| compound | symmetry | case | method | remark | ⁹¹Zr dipolar hyperfine term T (A∥ = a_iso + 2T) [MHz] |
|---|---|---|---|---|---|
| monoclinic ZrO₂ | P2₁/c, No. 14 | Ru on the Zr site, charge -3, spin 1/2, about C1 symmetry, nucleus: Zr with 7 O at 2.01 to 2.30 Å and 1 Ru at 2.79 Å, 2.79 Å from the atom with the most spin | r²SCAN on HSE06 geometries | hardly checked against measurements for such a metal; this charge is never the stable one; the isotropic part lacks core polarization; in a test radical the isotropic part was over 25% off the all-electron value | 0.57 |